Computed values

* t-phase (P42/nmc) ZrO$_{2}$ with Sr dopants on 3.12% of cation sites and both compensating (1.56%) and uncompensated (1.56%) vacancies on the O sublattice, stress-free, one quasi-random Zr31SrO62 cell: r²SCAN+rVV10 (remark: not checked against measurements) direction-averaged optical permittivity 5.22
* amorphous indium gallium oxide with an atomic In:Ga ratio of 1:1, H atom (of a hydroxyl; nearest O at 0.987 and 1.76 Å; its O has Ga at 1.92 Å (which has 4 O), In at 2.15 Å (4 O)) at an O vacancy holding two H (charge +2; as one H on metal and a hydroxyl; the missing O was bonded to 3 In and 1 Ga; nearest metals In at 2.0 Å, In at 2.2 Å, Ga at 2.4 Å, In at 2.8 Å and In at 3.8 Å): LAK on r²SCAN geometries (remark: such values missed their lab check, which had only other elements; a learned potential made the glass) C_Q(²H) 0.221 MHz, asymmetry parameter η of the electric field gradient tensor 0.12
* ZrO$_{2}$/SiO$_{2}$ on a (001)-oriented silicon substrate, O atom (bonded to 2 Si at 1.61 to 1.64 Å with an angle of 140°; 3.5 Å from the defect's centre; 0.8 Å into the amorphous SiO2 from the Si/SiO2 interface at the channel's lower face) at a Si dangling bond (backed by three Si) (charge 0; spin moment 1 μB; 0.7 Å into the Si from the Si/SiO2 interface at the channel's lower face) in a stack: HSE06 ΔSCF (remark: atoms' shifts narrowly missed their lab check; one small model of the interface; the mean of any spin-split line) E$_{B}$(O 1s) − mean E$_{B}$(O 1s, interior of defect-free a-SiO$_{2}$ on the upper channel face) -0.76 eV
* hydroxylated bixbyite Y$_{2}$O$_{3}$(111) surface with 3.1 bridging OH/nm², band of the Y-O stretch of O bonded to Mo and Y (mixed with the Mo-Cl stretch of Cl bonded to Mo; one mode per cell) at the reacting site after the step O-H* + MoO2Cl2 → O-MoO2Cl* + HCl, 1.9 nm² cell: PBEsol (remark: not checked against measurements; the product may have lower forms; rough, from few k-points) per-cell infrared absorption intensity summed over x and y in the surface plane 9.3 km/mol
* amorphous InGaZnO4 (cooled at 3 K/ps), O atom (neighbours Ga at 1.88 Å (which has 4 O), Ga at 2.00 Å (5 O), In at 2.18 Å (5 O), In at 2.28 Å (5 O); 2.24 Å from the defect) at an O vacancy (charge 0; the missing O was bonded to 3 In; nearest metals In at 1.7 Å, In at 2.1 Å, In at 2.4 Å, Ga at 2.9 Å and Ga at 3.5 Å), 1 eV broadening, energy scale calibrated to ZnO's measured peak: LAK with a full core hole on r²SCAN geometries (remark: not checked against measurements; a learned potential made the glass) oxygen K-edge photoabsorption cross section at peak 1 of 4 1.06 Mb, σ$_{abs}$ at O K-edge peak 2 of 4 0.84 Mb, O K-edge absorption cross section at the 3rd of 4 peaks 0.87 Mb, peak absorption cross section σ$_{peak}$ at the oxygen K edge (4th peak out of 4) 0.43 Mb
* non-crystalline In–Ga–Zn oxide with [In]:[Ga]:[Zn] = 1:3:6, Zn atom (bonded to 4 O; 2.71 Å from the defect) at an O vacancy (charge +2; the missing O was bonded to 1 Ga and 2 Zn; nearest metals Zn at 1.8 Å, Ga at 2.4 Å, Zn at 2.5 Å, Zn at 2.7 Å and Ga at 2.8 Å): LAK on r²SCAN geometries (remark: such values missed their lab check; a learned potential made the glass; includes a lasting rearrangement of the glass) ⁶⁷Zn quadrupolar coupling constant C_Q 38.8 MHz
* wurtzite AlN (P6$_{3}$mc), Ta atom occupying an Al lattice site, charge -1, spin 3/2, about Cs symmetry, nucleus: Al with 4 N at 1.86 to 1.95 Å, 2.93 Å from the atom with the most spin, mean of 2 alike: HSE06 (remark: sensitive to the k-mesh; the isotropic part lacks core polarization) isotropic ²⁷Al HFCC 1.69 MHz, axial part b of the aluminum-27 hyperfine interaction (A∥ = A$_{iso}$ + 2b) 2.61 MHz
* Hf$_{0.5}$Zr$_{0.5}$O$_{2}$ + 6.25 at.% La + 6.25 at.% P (cation basis), orthorhombic Pbca, antipolar, stress-free, one quasi-random Hf14Zr14La2P2O64 cell: PBEsol (remark: not checked against measurements) shortest edge length of the pseudo-cubic unit cell 5.109 angstrom, pseudocubic lattice parameter b$_{pc}$, with a$_{pc}$ ≤ b$_{pc}$ ≤ c$_{pc}$ 5.110 angstrom, maximum pseudocubic lattice parameter 5.245 angstrom
* WC (P-6m2), randomly placed Cu atoms on W sites, 11.8 per 100 lattice sites, or 24% of the W sites: LDA on PBEsol geometries Fermi-level DOS per atom 0.32 states/(eV atom)
* AlH$_{2}$Cl_ads → AlH$_{2}$_ads + Cl_ads on aluminum-terminated NiAl(100): r²SCAN+rVV10//rev-vdW-DF2 (remark: the same calculation in rev-vdW-DF2 missed its lab check; an earlier saddle may be higher) activation energy from the adsorbed reactant 0.28 eV, E$_{TS}$ relative to the gas-phase reactant -2.70 eV
* clean (0001) face of Al$_{2}$O$_{3}$ in the alpha phase, Cl atom (in Cl2Si; bonded to Si, and to Al of the surface; Cl-Si 2.35 Å, Cl-surface Al 2.28 Å) of the adsorbed product of the step SiCl3* → SiCl2* + Cl* (earlier: Si2Cl6 dissociates at its bond to SiCl3; SiCl3 = trichlorosilyl), coverage 0.73 per nm²: r²SCAN on r²SCAN+rVV10 geometries (remark: the product may have lower forms) Bader charge on Cl in the ground state -0.75 e, final-state Bader charge of Cl, including the core-hole charge 0.00 e, extra electrons in the adsorbate's Bader volumes with the core hole relative to the ground state (overestimate of charge transfer) 0.19
* ligand redistribution ReF$_{6}$(g) + SiH(CH$_{3}$)$_{3}$(g) → ReHF$_{5}$(g) + SiF(CH$_{3}$)$_{3}$(g): PBE0-D3(BJ)//ωB97X-D3(BJ) (remark: not checked against measurements; strong spin-orbit coupling is left out) reaction enthalpy ΔH$_{r}$ (298 K) -63.7 kJ/mol